When antipolar orthorhombic (Pbca) ZrO2 with Al on 3.12% of the cation sites, Y on 3.12% of the cation sites and compensating vacancies on 1.56% of the O sites (stress-free, one quasi-random Zr30AlYO63 cell) is calculated with r²SCAN (remark: not checked against measurements), the ΔE vs. Pca2_1 is -6.3 meV per formula unit.
We ran r²SCAN on Al,Y-codoped m-HfO2 (P21/c), 6.25% Al and 6.25% Y per cation site, compensating V_O on 3.12% of O sites (zero pressure, one Hf28Al2Y2O62 SQS) (remark: not checked against measurements; the polar phase is strongly distorted) and found that its ΔE vs. Pca2_1 is -49.8 meV per formula unit.
When monoclinic (P21/c) Hf0.5Zr0.5O2 with Al on 12.5% of the cation sites, Si on 6.25% of the cation sites and compensating vacancies on 3.12% of the O sites (stress-free, one quasi-random Hf13Zr13Al4Si2O62 cell) is calculated with r²SCAN (remark: not checked against measurements; the polar phase is strongly distorted), the ΔE vs. Pca2_1 is -96.9 meV per formula unit.
We ran r2SCAN+rVV10 on antipolar orthorhombic (Pbca) Hf0.5Zr0.5O2 with Ti on 6.25% of the cation sites (stress-free, one quasi-random Hf15Zr15Ti2O64 cell) (remark: not checked against measurements) and found that its ΔE vs. Pca2_1 is -13.9 meV per formula unit.
We ran r2SCAN+rVV10 on Zr-substituted Pbca HfO2 (antipolar orthorhombic), Zr/(all cations) = 25% (zero pressure, one Hf24Zr8O64 SQS) (remark: not checked against measurements) and found that its ΔE vs. Pca2_1 is -18.3 meV per formula unit.
When tetragonal Hf0.5Zr0.5O2 (P42/nmc) doped with nitrogen on 9.38% of the anion sites, charge-balanced by oxygen vacancies on 4.69% of the O sites (zero pressure, one Hf16Zr16O55N6 SQS) is calculated with GGA-PBEsol (remark: the same calculation in r2SCAN+rVV10 missed its lab check; a more distorted form of the stress-free polar phase is lower), the ΔE vs. Pca2_1 is -45.8 meV per formula unit.
We ran GGA-PBEsol on tetragonal (P42/nmc) ZrO2 with Be on 9.38% of the cation sites and compensating vacancies on 4.69% of the O sites (stress-free, one quasi-random Zr29Be3O61 cell) (remark: the same calculation in r2SCAN+rVV10 missed its lab check; a more distorted form of the stress-free polar phase is lower; the tetragonal cell is distorted, and is tetragonal only on average) and found that its ΔE vs. Pca2_1 is -101.5 meV per formula unit.
When aluminum and tantalum co-doped HfO2, antipolar orthorhombic phase (Pbca), at 3.12% and 3.12% of cation sites, respectively (zero pressure, one Hf30AlTaO64 SQS) is calculated with r²SCAN (remark: not checked against measurements), the ΔE vs. Pca2_1 is -9.5 meV per formula unit.
We ran r2SCAN+rVV10 on the antipolar Pbca phase of Hf0.5Zr0.5O2 with 3.12% of the cations replaced by Ga, another 3.12% by Sc and 1.56% of the O atoms removed for charge compensation (zero pressure, one Hf15Zr15GaScO63 SQS) (remark: not checked against measurements) and found that its ΔE vs. Pca2_1 is -13.3 meV per formula unit.
We ran r2SCAN+rVV10 on ZrO2, tetragonal, S.G. P42/nmc, 12.5% of cation sites occupied by Sn (zero pressure, one Zr28Sn4O64 SQS) (remark: this method missed its lab check) and found that its ΔE vs. Pca2_1 is 21.1 meV per formula unit.
We ran r²SCAN on P42/nmc tetragonal ZrO2, Yb on 18.8% of cation sites, compensating O vacancies on 4.69% of O sites (zero pressure, one Zr26Yb6O61 SQS) (remark: the same calculation in r2SCAN+rVV10 missed its lab check; the polar phase is strongly distorted; the tetragonal cell has distorted in this method; nearer to cubic than to tetragonal) and found that its ΔE vs. Pca2_1 is -60.1 meV per formula unit.
When t-phase ZrO2 (space group P42/nmc) with 12.5 cation% La and 12.5 cation% Ta (zero pressure, one Zr24La4Ta4O64 SQS) is calculated with HSE06 on r2SCAN+rVV10 geometries (remark: the same calculation in r2SCAN+rVV10 missed its lab check; the polar phase is strongly distorted), the ΔE vs. Pca2_1 is -24.8 meV per formula unit.
We ran r2SCAN+rVV10 on antipolar orthorhombic Hf0.5Zr0.5O2 (space group Pbca) with substitutional yttrium at 6.25% of cation sites, charge-compensating vacancies at 1.56% of O sites and uncompensated vacancies at another 1.56% of O sites (zero pressure, one Hf15Zr15Y2O62 SQS) (remark: not checked against measurements) and found that its ΔE vs. Pca2_1 is -10.3 meV per formula unit.
We ran r²SCAN on P42/nmc ZrO2 containing 6.25 cation% La, 6.25 cation% Gd and compensating vacancies on 3.12% of O sites (zero pressure, one Zr28La2Gd2O62 SQS) (remark: the same calculation in r2SCAN+rVV10 missed its lab check; the polar phase is strongly distorted) and found that its ΔE vs. Pca2_1 is -26.8 meV per formula unit.
When lanthanum-doped Hf0.5Zr0.5O2, monoclinic P21/c polymorph, 18.8% cation-site substitution, 4.69% of O sites vacant as compensation (zero pressure, one Hf13Zr13La6O61 SQS) is calculated with LDA (remark: not checked against measurements; the polar phase is strongly distorted), the ΔE vs. Pca2_1 is 31.8 meV per formula unit.
We ran HSE06 on r2SCAN+rVV10 geometries on Ce-substituted Pbca Hf0.5Zr0.5O2 (antipolar orthorhombic), Ce/(all cations) = 25% (zero pressure, one Hf12Zr12Ce8O64 SQS) (remark: not checked against measurements) and found that its ΔE vs. Pca2_1 is 5.6 meV per formula unit.
When HfO2:Gd,Nb (12.5 and 12.5 cat%, respectively) in the monoclinic P21/c phase (zero pressure, one Hf24Gd4Nb4O64 SQS) is calculated with r2SCAN+rVV10 (remark: not checked against measurements), the ΔE vs. Pca2_1 is -17.0 meV per formula unit.
When indium and niobium co-doped ZrO2, antipolar orthorhombic phase (Pbca), at 3.12% and 3.12% of cation sites, respectively (zero pressure, one Zr30InNbO64 SQS) is calculated with LDA (remark: not checked against measurements), the ΔE vs. Pca2_1 is -13.7 meV per formula unit.
We ran HSE06 on r2SCAN+rVV10 geometries on monoclinic (P21/c) Hf0.5Zr0.5O2 with Gd on 12.5% of the cation sites, Si on 6.25% of the cation sites and compensating vacancies on 3.12% of the O sites (stress-free, one quasi-random Hf13Zr13Gd4Si2O62 cell) (remark: not checked against measurements; a more distorted form of the stress-free polar phase is lower) and found that its ΔE vs. Pca2_1 is -27.6 meV per formula unit.
We ran HSE06 on r2SCAN+rVV10 geometries on P42/nmc tetragonal ZrO2, Al on 6.25% of cation sites, compensating O vacancies on 1.56% of O sites (zero pressure, one Zr30Al2O63 SQS) (remark: the same calculation in r2SCAN+rVV10 missed its lab check) and found that its ΔE vs. Pca2_1 is 3.8 meV per formula unit.
We ran LDA on P42/nmc HfO2 containing 6.25 cation% Al, 6.25 cation% Sc and compensating vacancies on 3.12% of O sites (zero pressure, one Hf28Al2Sc2O62 SQS) (remark: the same calculation in r2SCAN+rVV10 missed its lab check; the tetragonal cell is distorted, and is tetragonal only on average) and found that its ΔE vs. Pca2_1 is -21.5 meV per formula unit.
We ran r2SCAN+rVV10 on non-polar orthorhombic (Pbcn) HfO2 with Lu on 12.5% of the cation sites and Nb on 12.5% of the cation sites (stress-free, one quasi-random Hf24Lu4Nb4O64 cell) (remark: not checked against measurements) and found that its ΔE vs. Pca2_1 is 52.8 meV per formula unit.
We ran GGA-PBEsol on antipolar orthorhombic (Pbca) ZrO2 with Y on 6.25% of the cation sites, compensating vacancies on 1.56% of the O sites and uncompensated vacancies on 1.56% of the O sites (stress-free, one quasi-random Zr30Y2O62 cell) (remark: not checked against measurements) and found that its ΔE vs. Pca2_1 is -6.6 meV per formula unit.
We ran r²SCAN on tetragonal (P42/nmc) HfO2 with Sb on 18.8% of the cation sites and compensating vacancies on 4.69% of the O sites (stress-free, one quasi-random Hf26Sb6O61 cell) (remark: the same calculation in r2SCAN+rVV10 missed its lab check; the tetragonal cell is distorted, and is tetragonal only on average) and found that its ΔE vs. Pca2_1 is -11.4 meV per formula unit.
When tetragonal (P42/nmc) HfO2 with Zn on 9.38% of the cation sites and compensating vacancies on 4.69% of the O sites (stress-free, one quasi-random Hf29Zn3O61 cell) is calculated with r2SCAN+rVV10 (remark: this method missed its lab check; the tetragonal cell is distorted, and is tetragonal only on average), the ΔE vs. Pca2_1 is -31.2 meV per formula unit.
When tetragonal (P42/nmc) Hf0.5Zr0.5O2 with Si on 9.38% of the cation sites (stress-free, one quasi-random Zr15Hf14Si3O64 cell) is calculated with HSE06 on r2SCAN+rVV10 geometries (remark: the same calculation in r2SCAN+rVV10 missed its lab check; the tetragonal cell is distorted, and is tetragonal only on average), the ΔE vs. Pca2_1 is -72.2 meV per formula unit.
When antipolar orthorhombic (Pbca) HfO2 with Mo on 6.25% of the cation sites and compensating vacancies on 3.12% of the cation sites (stress-free, one quasi-random Hf29Mo2O64 cell) is calculated with HSE06 on r2SCAN+rVV10 geometries (remark: not checked against measurements), the ΔE vs. Pca2_1 is -3.5 meV per formula unit.
We ran GGA-PBEsol on antipolar orthorhombic (Pbca) HfO2 with Nd on 12.5% of the cation sites and compensating vacancies on 3.12% of the O sites (stress-free, one quasi-random Hf28Nd4O62 cell) (remark: not checked against measurements; the polar phase is strongly distorted) and found that its ΔE vs. Pca2_1 is -1.5 meV per formula unit.
We ran r2SCAN+rVV10 on tetragonal (P42/nmc) HfO2 doped with Y on 6.25% of the cation sites, with compensating vacancies on 1.56% and uncompensated vacancies on 1.56% of the O sites (zero pressure, one Hf30Y2O62 SQS) (remark: this method missed its lab check; the tetragonal cell is distorted, and is tetragonal only on average) and found that its ΔE vs. Pca2_1 is 28.7 meV per formula unit.
When the tetragonal P42/nmc phase of ZrO2 with 6.25% Ce on cation sites, the dopants filling neighbouring cation planes one after another, planes normal to the polar phase's c axis (σ = 0, Zr30Ce2O64 supercell) is calculated with LDA (remark: the same calculation in r2SCAN+rVV10 missed its lab check), the ΔE vs. Pca2_1 is -5.7 meV per formula unit.
We ran r2SCAN+rVV10 on Sc-substituted Pbca Hf0.5Zr0.5O2 (antipolar orthorhombic), Sc/(all cations) = 18.8%, compensating O vacancy site fraction = 4.69% (zero pressure, one Hf13Zr13Sc6O61 SQS) (remark: not checked against measurements; the polar phase is strongly distorted; a more distorted form of the stress-free polar phase is lower) and found that its ΔE vs. Pca2_1 is -8.8 meV per formula unit.
We ran r²SCAN on gadolinium-doped Hf0.5Zr0.5O2, monoclinic P21/c polymorph, 12.5% cation-site substitution, 3.12% of O sites vacant as compensation (zero pressure, one Hf14Zr14Gd4O62 SQS) (remark: not checked against measurements) and found that its ΔE vs. Pca2_1 is -26.4 meV per formula unit.